Computed values

Task: estimate the DFT (r2SCAN) result for a neutral iron-site vacancy in CsFeS2 (Imm2) (supercell of 32 atoms).
Answer: mean outward shift of the defect site's first shell of neighbours -0.049 Å and largest shift of a host atom 0.184 Å

Q: What does DFT-PBEsol give for the PtInSn(010) surface (Pmmn) (film thickness 4.5 Å)?
A: The mean distance to the nearest neighbour is 2.700 Å, the distance between the film's outermost nuclei is 2.589 Å and the shortest distance between two atoms is 2.659 Å.

Q: What does DFT-PBEsol give for ScGa2AlO6 (R3)?
A: The lattice constant a is 5.042 Å and the lattice constant c is 13.41 Å.

Q: What does DFT-PBE give for substitutional tellurium on the arsenic site in Ga2NAs (R3m) (dopant: Te, 25%)?
A: The density of states within about 0.4 eV of the Fermi level is 0.155 states/eV per atom.

Q: What does DFT-PBE give for the Ni3Pd(100) surface (Pmmn) (film thickness 4.2 Å)?
A: The work function is 5.0 eV.

Task: estimate the DFT-PBEsol result for the MgZnTe2(11-20) surface (R3m) (film thickness 8.8 Å).
Answer: electron affinity 3.5 eV

Q: What does rSCAN give for double perovskite barium magnesium rhenium oxide (remark: doubtful)?
A: The density of states within about 0.4 eV of the Fermi level is 0.306 states/eV per atom and the spin polarisation near the Fermi level is 90.84 %.

Task: estimate the DFT-PBEsol result for BaZnOS (Cmcm).
Answer: calculated smallest direct gap 2.329 eV

Task: estimate the DFT-PBEsol result for a neutral zinc-site vacancy (site 2 of 2) in MgZn3O4 (I-42m) (32-atom supercell, referenced to the pure elements).
Answer: formation energy 5.7 eV

Q: What does r²SCAN+rVV10 give for copper (Cu)?
A: The density of states within about 0.2 eV of the Fermi level is 0.284 states/eV per atom and the mean Fermi velocity is 11.38 10⁵ m/s.

Q: What does DFT-PBE give for Fe2PtPd (Pmmm)?
A: The density of states within about 0.2 eV of the Fermi level is 0.623 states/eV per atom, the spin polarisation near the Fermi level is -45.82 % and the largest spin moment on one atom is 2.910 μB.

Task: estimate the DFT (r2SCAN) result for Ga substituting for Pb in TaPbS2 (P63/mmc) (12.5% Ga) (remark: doubtful).
Answer: density of states within about 0.4 eV of the Fermi level 0.319 states/eV per atom